Computed values

- rubidium barium oxide Rb<sub>2</sub>BaO<sub>2</sub> in C2/m, #12, substitutional Y on the Ba site, 1 in 7: PBEsol (remark: doubtful) net magnetic moment of the simulation cell (spin only) 0.000 μ_B, highest spin moment of any atom 0.000 μ_B
- scandium indium aluminum nitride Sc<sub>3</sub>InAl<sub>4</sub>N<sub>8</sub> in Cm, #8, neutral vacant Al site (site 2 of 4), 32-atom cell: PBEsol (remark: doubtful) net magnetic moment of the simulation cell (spin only) 0.229 μ_B, highest spin moment of any atom 0.067 μ_B
- magnesium zinc oxide Mg<sub>5</sub>ZnO<sub>6</sub> in P-4m2, #115, substitutional P on the O site (site 1 of 3), 1 in 12: mBJ net magnetic moment of the simulation cell (spin only) 1 μ_B, highest spin moment of any atom 0.371 μ_B
- Al1 As1 In5 N5 in P3m1, #156, substitutional Ge on the Al site, 1 in 4: r2SCAN (remark: doubtful: the moment doesn't fit the electron count, so bands are partly filled on this k-mesh) net magnetic moment of the simulation cell (spin only) 0.778 μ_B, highest spin moment of any atom 0.137 μ_B
- Zr3S2Se4 in P3m1, P substituting for S (site 2 of 2), 12.5% P: rVV10 (remark: doubtful) net magnetic moment of the simulation cell (spin only) 0.315 μ_B, highest spin moment of any atom 0.046 μ_B
- Ag4 O4 S1 Te1 in P2<sub>1</sub>3, #198, substitutional Ti on the Ag site (6-fold site), 1 in 16: CAM-B3LYP net magnetic moment of the simulation cell (spin only) 1 μ_B, highest spin moment of any atom 0.878 μ_B
- potassium thorium tin selenide K<sub>2</sub>ThSnSe<sub>4</sub> in P2/m, #10, neutral H at an interstitial site, 32-atom cell: r²SCANh (remark: doubtful) net magnetic moment of the simulation cell (spin only) 0.995 μ_B
- ordered CdSe<sub>0.75</sub>Te<sub>0.25</sub> in Pm, #6, neutral Te-on-Cd antisite (site 3 of 4), 32-atom cell: LDA (remark: doubtful: the moment doesn't fit the electron count, so bands are partly filled on this k-mesh) net magnetic moment of the simulation cell (spin only) 1.341 μ_B, highest spin moment of any atom 0.288 μ_B
- orthorhombic Ca<sub>3</sub>Mn<sub>2</sub>O<sub>7</sub> in Cmc2<sub>1</sub>, #36, substitutional F on the O site (site 3 of 4), 1 in 28: PBEsol (remark: not the ground state; doubtful: the moment doesn't fit the electron count, so bands are partly filled on this k-mesh) net magnetic moment of the simulation cell (spin only) 24.56 μ_B, highest spin moment of any atom 2.565 μ_B
- quartz (SiO<sub>2</sub>) in P3<sub>2</sub>21, #154, substitutional Er on the Si site, 1 in 9: PBEsol net magnetic moment of the simulation cell (spin only) 4 μ_B, highest spin moment of any atom 3.077 μ_B
- rubidium magnesium iridium chloride RbMgIrCl<sub>6</sub> in P312, #149, neutral vacant Cl site, 27-atom cell: r2SCAN net magnetic moment of the simulation cell (spin only) 1 μ_B, highest spin moment of any atom 0.623 μ_B
- Cs2BrClF2 in I4mm, neutral Cs vacancy (site 2 of 2), 30-atom cell: AM05 net magnetic moment of the simulation cell (spin only) 0.994 μ_B, highest spin moment of any atom 0.100 μ_B
- rubidium silver hafnium sulfide Rb<sub>2</sub>Ag<sub>2</sub>HfS<sub>4</sub> in C222, #21, substitutional Sb on the Hf site, 1 in 4: LDA net magnetic moment of the simulation cell (spin only) 0.998 μ_B, highest spin moment of any atom 0.134 μ_B
- B1 Ga3 N3 P1 in P3m1, #156, neutral vacant P site, 32-atom cell: PBEsol (remark: doubtful: the moment doesn't fit the electron count, so bands are partly filled on this k-mesh) net magnetic moment of the simulation cell (spin only) 0.685 μ_B, highest spin moment of any atom 0.080 μ_B
- Rb2Pt3S4 in Fmmm, neutral H interstitial, 36-atom cell: r²SCAN+D3(BJ) net magnetic moment of the simulation cell (spin only) 1 μ_B, highest spin moment of any atom 0.278 μ_B
- I in C2, #5, substitutional Te impurity (site 3 of 4), 1 in 24: LDA net magnetic moment of the simulation cell (spin only) 1 μ_B, highest spin moment of any atom 0.502 μ_B
- thallium gold sulfide Tl<sub>2</sub>Au<sub>4</sub>S<sub>3</sub> in Pmmn, #59, neutral vacant Tl site, 36-atom cell: HSE06 (remark: doubtful) net magnetic moment of the simulation cell (spin only) 0.000 μ_B, highest spin moment of any atom 0.000 μ_B
- intermetallic Ti<sub>3</sub>Co<sub>5</sub> in Pbam, #55, neutral H at an interstitial site, 32-atom cell: PBEsol (remark: doubtful: two programs disagree under PBEsol) net magnetic moment of the simulation cell (spin only) 0.000 μ_B
- Am1 C1 O5 Rb1 in P6<sub>3</sub>/mmc, #194, substitutional W on the Am site, 1 in 6: rMS-RPBEl net magnetic moment of the simulation cell (spin only) 21 μ_B, highest spin moment of any atom 4.704 μ_B
- sodium hafnium iodide Na<sub>2</sub>HfI<sub>6</sub>, neutral vacant Na site in a sheet, 36-atom cell: r2SCAN net magnetic moment of the simulation cell (spin only) 1 μ_B, highest spin moment of any atom 0.082 μ_B
- Ag2 Ga2 S3 Te1 in C2, #5, substitutional Pb on the Ga site, 1 in 8: PBEsol (remark: doubtful: the moment doesn't fit the electron count, so bands are partly filled on this k-mesh) net magnetic moment of the simulation cell (spin only) 0.884 μ_B, highest spin moment of any atom 0.122 μ_B
- calcium silver zinc phosphide Ca<sub>2</sub>AgZn<sub>2</sub>P<sub>3</sub> in P6<sub>3</sub>/mmc, #194, neutral P-on-Zn antisite, 48-atom cell: r2SCAN (remark: doubtful) net magnetic moment of the simulation cell (spin only) 0.395 μ_B, highest spin moment of any atom 0.106 μ_B
- Cd1 Cu2 S4 Si1 in Pmn2<sub>1</sub>, #31, substitutional Nb on the Si site, 1 in 4: SCAN+rVV10 net magnetic moment of the simulation cell (spin only) 1 μ_B, highest spin moment of any atom 0.708 μ_B
- K2Li2PbO4 in C2/m, neutral K vacancy, 27-atom cell: LDA net magnetic moment of the simulation cell (spin only) 1 μ_B, highest spin moment of any atom 0.297 μ_B
- Br2 Cd1 Cl2 Rb2 in I4/mmm, #139, substitutional Te on the Br site, 1 in 10: PBEsol net magnetic moment of the simulation cell (spin only) 1 μ_B, highest spin moment of any atom 0.509 μ_B
- intermetallic Ti<sub>2</sub>Ta<sub>2</sub>Co in I4/mmm, #139, neutral Co-on-Ta antisite, 25-atom cell: PBEsol (remark: doubtful) net magnetic moment of the simulation cell (spin only) 1.159 μ_B
- InAl4As4Sb in R3m, neutral Cu interstitial, 40-atom cell: r2SCAN (remark: doubtful: the moment doesn't fit the electron count, so bands are partly filled on this k-mesh) net magnetic moment of the simulation cell (spin only) 0.557 μ_B, highest spin moment of any atom 0.093 μ_B
- alpha-Zn<sub>3</sub>V<sub>2</sub>O<sub>8</sub>, substitutional In on the Zn site (site 1 of 2), 1 in 6: PBEsol net magnetic moment of the simulation cell (spin only) 0.997 μ_B, highest spin moment of any atom 0.255 μ_B
- UB2O6, Zn substituting for B in a sheet, 1 in 6: r2SCAN net magnetic moment of the simulation cell (spin only) 1 μ_B, highest spin moment of any atom 0.312 μ_B
- SrRuAlO6 in P312, neutral O vacancy, 27-atom cell: r2SCAN net magnetic moment of the simulation cell (spin only) 5 μ_B, highest spin moment of any atom 0.948 μ_B
- rubidium beryllium chloride RbBeCl<sub>3</sub> in Cmc2<sub>1</sub>, #36, neutral F at an interstitial site, 30-atom cell: rMGGAC net magnetic moment of the simulation cell (spin only) 0.998 μ_B, highest spin moment of any atom 0.413 μ_B
- thiospinel Sc<sub>2</sub>MnS<sub>4</sub>, neutral Li at an interstitial site, 28-atom cell: PBEsol (remark: not the ground state) net magnetic moment of the simulation cell (spin only) 19.09 μ_B, highest spin moment of any atom 4.051 μ_B